Calculated properties

orthorhombic KHg₂ in Imma, (1 1 0) face, 10.8 Å thick by GGA-PBEsol => work function 2.8 eV
NiGaS2Br2 in Pmm2, sheet, 1 layer by HSE06 hybrid DFT (remark: doubtful: this k-mesh is coarse for a metal) => work function 6.1 eV
monoclinic CuNi₂I₆ in C2/m, freestanding sheet, 1L nanosheet by PBE+D3(BJ) (remark: not the ground state) => work function 5.3 eV
L11 CoPt, (10-10) face, 5.4 Å thick by GGA-PBEsol => work function 5.1 eV
tetragonal Ta₂WRu in P4/mmm, (1 1 0) face, 11.2 Å thick by GGA-PBE => work function 4.7 eV
trigonal TaGeSi in P3₂12, (0001) face, 13.4 Å thick by GGA-PBE => work function 4.3 eV
osbornite (TiN), (0 0 1) face, 8.4 Å thick by DFT-LDA => work function 3.1 eV; vs measured: TiN (Fm-3m): work function 4.5 eV
tetragonal ordered NiSe₀.₅Te₀.₅ in P4mm, freestanding sheet, 1L nanosheet by r2SCAN meta-GGA (remark: doubtful) => work function 5.2 eV
ordered Mg₀.₇₅Cd₀.₂₅, (111)-oriented film, ca. 8 Å thick, outermost cadmium exchanged for silver by PBE+D3 => work function 3.8 eV
orthorhombic HfTiN in Cmmm, (0 1 0) face, 15.0 Å thick by r2SCAN+SOC => work function 3.6 eV
Sb₂STe₂, silicon-on-antimony substitution (5-fold site) in a sheet, 1 out of 12 by PBE+D3(BJ) => work function 4.7 eV
orthorhombic ordered WGe₀.₅Si₁.₅ in Amm2, (0 1 0) face, 4.6 Å thick by GGA-PBE => work function 4.6 eV
ordered Sn₀.₅Ge₀.₅S₀.₅Se₁.₅, aluminum-on-germanium substitution in a sheet, doped with 25% aluminum by WC (remark: doubtful) => work function 6.0 eV
NbP in I41md, (110) surface, 7.1 Å film by GGA-PBE => work function 4.0 eV
Heusler FeCo2Ge in Fm-3m, (110) surface, 8.1 Å film by GGA-PBEsol => work function 4.8 eV
cubic NbCoPb in F-43m, (1 1 0) face, 6.3 Å thick by GGA-PBE => work function 4.2 eV
orthorhombic HfZrTiN₃ in Imm2, (0 1 0) face, 8.9 Å thick by rVV10 => work function 2.7 eV
Ba2GeSi in Amm2, (010) surface, 7.5 Å film by GGA-PBEsol => work function 3.1 eV
orthorhombic CoNiAl₂ in Pmma, (1 0 0) face, 4.0 Å thick by BLYP => work function 4.1 eV
tetragonal Sr₂Pb₃ in P4/mbm, (1 0 0) face, 12.6 Å thick by r2SCAN+D3(BJ) => work function 3.1 eV
tetragonal GeAs, (1 0 0) face, 5.6 Å thick by WC => work function 4.8 eV
tetragonal In₅N₂P₂As in I-4m2, (1 0 0) face, 7.9 Å thick by GGA-PBEsol => work function 4.7 eV
tetragonal Sc₂Ni₂Sn in P4/mbm, (1 0 0) face, 3.5 Å thick by r2SCAN meta-GGA => work function 3.2 eV
TiSnS₄, phosphorus-on-sulfur substitution (next to 1 Sn and 2 Ti) in a sheet, at an equibiaxial in-plane strain of -3%, 1 of every 24 replaced by GGA-PBE (remark: doubtful) => work function 5.4 eV